First-principles data

Compound, System, Functional, Remark, Result
splitting of the silicon–hydrogen bond of SiH(GeH3)F–H (a cluster mimicking SiGe) by the HF2⁻ anion in water, "3 further explicit waters, etchant at 1 mol/L, associative path", DLPNO-CCSD(T)/CBS//B3LYP-D4 plus ωB97M-V/SMD solvation, this method missed its lab check; the change with temperature is unreliable, "log10 k (Eyring, per bond, k in s⁻¹, 80 °C, 1 M etchant) 1.8"
F_O defect in a-In-Ga-Zn-O with a cation ratio of In:Ga:Zn = 2:1:2, "at an O site originally bonded to Ga at 1.82 Å, Ga at 1.85 Å, Zn at 1.98 Å, Fermi level at the conduction band minimum, against ½F2 and ½O2", HSE, a learned potential made the glass; not checked against measurements; one site in one model; includes a lasting rearrangement of the glass, energy required to form the defect in charge state -1 0.97 eV
gas-phase abstraction Mo(N(CH3)2)4 + OH → Mo(CH3NCH2)(N(CH3)2)3 + H2O, -, transition-state theory with Eckart tunneling on PW6B95-D3(BJ)//ωB97X-D3(BJ), "not checked against measurements; in ωB97M-V at 300 °C it's limited by collisions, so only an upper bound; spin-contaminated; part of the path wasn't followed, so the barrier may be higher; overstated, as the saddle lies below the reactants", log10(k∞/cm³ molecule⁻¹ s⁻¹) at 100 °C -9.3; log10(k∞/cm³ molecule⁻¹ s⁻¹) at 200 °C -9.2; log10(k∞/cm³ molecule⁻¹ s⁻¹) at 300 °C -9.2; log10(k∞/cm³ molecule⁻¹ s⁻¹) at 400 °C -9.1
an isolated pair of neutral Sc and Ru atoms, "lowest electronic state found, relative to the separate atoms", scalar-relativistic r2SCAN, not checked against measurements, interaction energy at a separation of 0.6 Å 907.3 eV; interaction energy at a separation of 0.7 Å 524.9 eV; interaction energy at a separation of 0.8 Å 298.0 eV; interaction energy at a separation of 0.9 Å 172.0 eV; interaction energy at a separation of 1 Å 100.8 eV; interaction energy at a separation of 1.1 Å 58.82 eV